r²SCAN+SOC gives the (110) surface of IrRh2Pt [P4/mmm] (5.7 Å film) a near-Fermi-level density of states (DOS, window half-width ≈ 0.2 eV) of 1.403 states/eV per atom.
r²SCAN predicts that substitutional Ir on the Pt site (IrPt) in orthorhombic MnFe5PtPd [Amm2] (1 out of 4) has a near-Fermi-level density of states (DOS, window half-width ≈ 0.4 eV) of 0.598 states/eV per atom, a spin polarisation near the Fermi level of -53.02 %, a net spin magnetization integrated over the cell of 77.41 Bohr magnetons and a maximum site-projected spin moment of 3.829 Bohr magnetons.
r²SCAN gives rhombohedral CoSnF6 [R-3] a maximum site-projected spin moment of 2.708 Bohr magnetons.
optB86b-vdW predicts that substitutional Fe on the Ni site (FeNi) (12-fold site) in tetragonal TiNi5Si [P4/mmm] (1 out of 20) (remark: doubtful: it includes the strain energy of another functional's geometry) has a substitution energy of 0.43 eV.
rVV10 gives a sheet of IrPS3Se [C2/m] (2 layers) an energy of cleavage of 0.40 J/m².
HSE06 predicts that substitutional Ag on the Bi site (AgBi) in orthorhombic Sc4ZrNi2Bi [Fmmm] (1 out of 4) has a near-Fermi-level density of states (DOS, window half-width ≈ 0.4 eV) of 0.620 states/eV per atom.
N12 predicts that a neutral S interstitial in TiSn3S4Se4 [Pm] (24-atom cell, from the pure elements) (remark: doubtful: it includes the strain energy of another functional's geometry) has a formation enthalpy of 0.49 eV.
r²SCAN gives Rb2KNaPb4Sb4 [Cm] a volume per atom of 38.3 Å3/atom.